First-principles data

Si(100)-(2×1):H with one H per dimer atom, tetrakis(dimethylamido)hafnium adsorbed on a full inhibitor layer of butylphosphonic acid (bound by BuPO3H2 + H* → PC4H10O3* + H2; 5.1 per nm²), 1.18 nm² supercell by rev-vdW-DF2//r2SCAN+rVV10 (remark: not checked against measurements) → molecular adsorption energy (negative if bound) -0.61 eV
gaseous GaMe3(NH3), name: amminetrimethylgallium by ωB97M-V//ωB97X-D3(BJ) (remark: the ion is at best metastable) → Ga 4p share of the extra electron's orbital in the fragmented anion 53 %, Ga 4s share of the extra electron's orbital in the fragmented anion 15 %, H 1s share of the extra electron's orbital in the fragmented anion 10 %, C 2p share of the extra electron's orbital in the fragmented anion 6 %, C 2s share of the extra electron's orbital in the fragmented anion 4 %, share of the extra electron's orbital in the fragmented anion that lies outside the free atoms' occupied shells 12 %
Co-on-Ni substitutional defect at a CsCl-type NiAl Σ5 (310)[001] symmetric tilt CSL boundary, with 3.86 solute atoms per square nanometre by r²SCAN (remark: the solute's site lies off the boundary plane; the functionals differ on the solute's moment) → magnetic moment of the Co solute 0.88 μB
pair of neutral Zn and Ru atoms in vacuum, lowest state found, E(AB) − E(A) − E(B) by scalar-relativistic LDA (remark: not checked against measurements) → interaction energy (1.3 Å apart) 31.97 eV, interaction energy (1.4 Å apart) 20.04 eV, interaction energy (1.5 Å apart) 12.35 eV, interaction energy (1.6 Å apart) 7.056 eV, interaction energy (1.8 Å apart) 1.509 eV, interaction energy (2 Å apart) -0.597 eV
reaction Ru(cymene)(chd)* + O* → Ru(cyclo[C(C(CH3)2)CHCHC(CH3)CHCH])(chd)* + OH* on Ru(0001), chd: 1,3-cyclohexadiene, cymene: p-cymene by harmonic transition-state theory on optB88-vdW//rev-vdW-DF2 (remark: the same calculation in rev-vdW-DF2 missed its lab check on barriers; a bond is so stretched that an adsorbate may be little more than its pieces) → log10 of the backward rate constant in s⁻¹ (300 °C, per site at unit coverages) -12.1
a-In-Ga-O (cation ratio In:Ga = 1:1), O atom (bonded to 2 In and 2 Ga at 1.92 to 2.32 Å), pristine, quenched model 1 by r2SCAN with semicore states (remark: such values missed their lab check; a learned potential made the glass) → quadrupole coupling C_Q of ¹⁷O 3.50 MHz
unpassivated TiN(100) surface, reaction RuCp2 → Ru(C5H5)* + C5H5* (dissociative adsorption), 1.16 nm² surface cell by r2SCAN+rVV10 (remark: the saddle covers only a later part of the step) → Ru-C distance at the transition state (a bond that the reaction breaks, shortest of 5) 2.26 Å, Ru-C distance at the transition state (a bond that the reaction breaks, longest of 5) 3.87 Å, lower bound on the transition state's imaginary frequency 100 cm-1
surface-bound CH₂NH on aluminum-terminated RuAl(100) by rev-vdW-DF2 → shortest bond from adsorbate C to surface Al 2.10 Å, shortest bond from adsorbate N to surface Al 1.97 Å, C-H bond length within the adsorbate 1.11 Å, C-N bond length within the adsorbate 1.52 Å, N-H bond length within the adsorbate 1.03 Å
short-circuited Mo(110)/ZrO₂(001)/Mo(110) capacitor with a polar Pca2_1 film, single-domain ferroelectric 6 cation planes thick, misfit taken up by straining bcc Mo, abrupt interfaces, taking P = 0 for cubic fluorite by r2SCAN+rVV10 (remark: not checked against measurements; the film is so thin that its interfaces distort its middle) → out-of-plane polarization in the film's middle as a share of the bulk's 97 %
Ti-substituted Pca2₁ HfO₂, 18.8% of cation sites, at zero stress, single quasirandom Hf₂₆Ti₆O₆₄ supercell without domain walls, tensor axes: 1 long axis, 3 along P (P = 0 in fluorite) by HSE (remark: not checked against measurements; uncertain, as one strain is very soft) → piezoelectric constant d31 -89.5 pm/V, piezoelectric constant d32 2.6 pm/V, piezoelectric constant d15 -57.5 pm/V, piezoelectric constant d24 1.8 pm/V
rutile tin dioxide, tin monovacancy (V_Sn), charge state -4, free-carrier scattering neglected, defect concentration 1 × 10²⁰ cm⁻³, directionally averaged by PBEsol (partly with r2SCAN force constants) + T-matrix and Boltzmann transport (remark: the same calculation in r2SCAN missed its lab check on dopants that give free carriers; the defect's scattering is probably a little low; the change in the bonds probably reaches beyond the atoms calculated; a lower structure may have been missed; this charge state may not be the stable one) → lattice thermal conductivity at 200 K 26.6 W/(m K), lattice thermal conductivity at 400 K 16.1 W/(m K), lattice thermal conductivity at 600 K 11.7 W/(m K)
Si dangling bond (three O back bonds) near the interface of SiO₂ with the polar faces of 4H-SiC, 4.6 Å into the amorphous SiO2 from interface 1, the Si face, (0001), of 4H-SiC against SiO2, total charge 0, reaction: Si-H + NH3 → Si-NH2 + H2 by r²SCAN (remark: one path at one site in one model; an end point may not be fully relaxed; the path dips below its start; not checked against measurements) → energy of the initial state relative to the neutral passivated site alone and NH3 in the gas 0.00 eV
amorphous In-Ga-Zn-O (In:Ga:Zn = 3:1:2), O atom (bonded to 1 In, 1 Ga and 1 Zn at 1.81 to 2.14 Å), pristine, quenched model 3 by LAK on r2SCAN geometries (remark: such values missed their lab check; a learned potential made the glass) → quadrupole coupling C_Q of ¹⁷O 4.52 MHz
In–As oxidation by H₂O₂(aq) in InAs modeled as the In(OH)₂(H₂O)-AsH₂ cluster, 3 additional explicit water molecules, 1 M etchant, stepwise oxidation by PBE0-D3(BJ)/SMD//B3LYP-D4 (remark: this method missed its lab check; B3LYP-D4 and ωB97M-V disagree, so the saddle may be misplaced; the metal has fewer neighbors than in many solids, so may react far more easily than its film; the metal may hold too few waters; ωB97M-V's barriers on metals are below measured ones) → Gibbs energy barrier at 25 °C (largest rise from the reactants or any minimum reached first) 106.2 kJ/mol, log10 of the Eyring rate per bond in s⁻¹ (25 °C, 1 mol/L of etchant) -5.8
YAl₃N₄ (space group Cm), substitutional zinc on the yttrium site (Zn(Y)), chemically ordered alloy by r²SCAN → unpaired electrons (charge +1) 0.0, unpaired electrons (charge 0) 1, unpaired electrons (charge -1) 0.0, local moment on the Zn atom (charge 0, in its PAW sphere) 0.03 μB
gaseous SiMe2(OtBu)⁺, singlet, cation of: (tert-butoxo)dimethylsilicon by ωB97X-D3(BJ) → Si-C distance (center to ligand) 1.820 Å, Si-O distance 1.564 Å, C-Si-C angle 121 degrees, smallest C-Si-O angle 116 degrees, largest C-Si-O angle 123 degrees
aqueous half-reaction [WO(OH)3(H2O)2] + H⁺ + e⁻ ⇌ [W(OH)4(H2O)2] by ωB97M-V/SMD//B3LYP-D4 with 12 explicit outer waters (remark: the method's mean absolute error on like measurements is 0.19 V) → standard reduction potential vs SHE -0.83 V
third transition state in the aqueous cleavage of the P-F bond of [PH(O)2-F]⁻ by acid hydrolysis with H3O⁺, 3 further explicit waters, etchant at 1 mol/L, associative path; at this point: P-F breaks and 2 H transfers by ωB97M-V/SMD//B3LYP-D4 → P-F Wiberg bond order (bond to the leaving group) 0.23, intrinsic atomic orbital charge on the central P 1.99 e, intrinsic atomic orbital charge on the leaving F -0.68 e
dinickel silicide (space group Pnma), shear displacement by [010] across the (101) plane, 0.77 Å gap between the atomic planes sheared past each other, unit cell with b < a < c by PBEsol on r2SCAN geometries (remark: not checked against measurements) → unstable stacking fault energy (relaxed only along the normal) 1950 mJ/m²
amorphous In-Ga-Zn oxide (In:Ga:Zn = 2:2:1), O atom (neighbours Ga at 1.81 Å (which has 4 O), Ga at 1.92 Å (5 O), In at 2.18 Å (6 O)), defect-free, quenched sample 1 by r²SCAN (remark: not checked against measurements; a learned potential made the glass) → initial-state O 1s binding-energy shift (relative to its element's mean in the defect-free film) 0.07 eV
indium gallium zinc oxide (space group R3m), substitutional manganese on the zinc site (Mn(Zn)) by DD-RSH-CAM → distance from the Mn atom to its nearest neighbour, O (charge 0) 2.06 Å, displacement of the Mn atom from the lattice site (charge 0) 0.03 Å
gas-phase reaction GeMe3(NHtBu) → GeMe3 + NHtBu by r2SCAN-D4//PBE0-D3(BJ) (remark: not checked against measurements) → bond dissociation enthalpy at 298 K 315.9 kJ/mol
MoO₂Cl₂ + BH₃ → MoH(O)(BH₂O)Cl₂ (addition, gas phase) by ωB97X-D3(BJ) → Hirshfeld charge on the Mo in the product 0.84 e, Hirshfeld charge on the B in the product 0.23 e
the gas-phase dissociation PH(NMe2) → PH + NMe2 by PBE0-D3(BJ)//ωB97X-D3(BJ) (remark: not checked against measurements) → bond dissociation energy at 0 K 2.88 eV